First-principles data

Sc8Te4Se3S (R-3m, rhombohedral) by r2SCAN => unscreened Drude plasma energy 1.67 eV, minimum unscreened plasma energy over polarizations 1.07 eV, lowest plasmon energy 17.55 eV, negative of the ratio of the real to the imaginary part of the permittivity at 633 nm 0.05, solar absorptance of an opaque sample 54 %, fraction of daylight transmitted by a 10-nm-thick film 52 %
CuGe2P3 (Imm2, orthorhombic) by r2SCAN => 11 component of the elastic stiffness tensor in Voigt notation 167 GPa, 12 component of the elastic stiffness tensor in Voigt notation 30.1 GPa, 13 component of the elastic stiffness tensor in Voigt notation 66.5 GPa, 22 component of the elastic stiffness tensor in Voigt notation 188 GPa, 23 component of the elastic stiffness tensor in Voigt notation 59.3 GPa, 33 component of the elastic stiffness tensor in Voigt notation 145 GPa
LaAgAl2 (Cmcm) by r2SCAN => shortest Ag–Al bond length 2.57 Å, shortest La–Ag bond length 3.40 Å
RbLiLa2S4 (Cmcm, orthorhombic) by r2SCAN+rVV10 shifted to the HSE06 gap => n_a(589 nm) 2.33, refractive index at 589 nm for light polarized along b 2.28, index of refraction along c at a wavelength of 589 nm 2.32